1. amorphous Al₂O₃ surface with OH at an areal density of 7.2 nm⁻², surface Al atom (bonded to 5 O, and to N of the adsorbate; 1.8 Å below the adsorbate-free surface's top heavy atom) beside intact adsorbed NMe3, coverage 0.90 per nm²: HSE06 ΔSCF on r²SCAN+rVV10 geometries (remark: one small patch, and a learned potential made the glass; the surface is metastable, as it has a lower form; its calibration, in a metal, may not carry over) EB(Al 2p3/2) (adsorbate-free surface E_vac = 0, calibrated to one experimental line) 79.76 eV
2. clean RuAl(110) slab, surface Al atom (bonded to 6 Ru and 3 Al, and to 2 C of the adsorbate; 0.3 Å below the adsorbate-free surface's top heavy atom) beside reacted thiophene (rearranged), coverage 1.00 per nm²: r²SCAN ΔSCF on r²SCAN+rVV10 geometries (remark: its lab check passed, but had no case like this; its calibration, in a metal, may not carry over; other products may be lower) Al 2p3/2 core-electron binding energy (CEBE) from EF on a scale anchored to one measured line 71.99 eV
3. clean AlN(101̄0) slab, Al atom (bonded to 3 C, and to N of the surface) of intact adsorbed AlMe3, coverage 1.08 per nm²: r²SCAN ΔSCF on r²SCAN+rVV10 geometries (remark: its lab check passed, but had no case like this; its calibration, in a metal, may not carry over; at best metastable, as a reacted form is lower) EB(Al 2p3/2) (adsorbate-free surface E_vac = 0, calibrated to one experimental line) 77.81 eV
4. bare Al(111), surface Al atom (bonded to 6 Al, and to F of the adsorbate; 0.4 Å above the adsorbate-free surface's top heavy atom) beside reacted CF2 (split into CF (on Al) and F (on Al)), coverage 0.91 per nm²: PBEsol ΔSCF on r²SCAN+rVV10 geometries (remark: its lab check passed, but had no case like this; other products may be lower) Al 2p3/2 core-electron binding energy (CEBE) from EF on a scale anchored to one measured line 72.94 eV, Al 2p3/2 core-level shift with respect to the substrate line 0.29 eV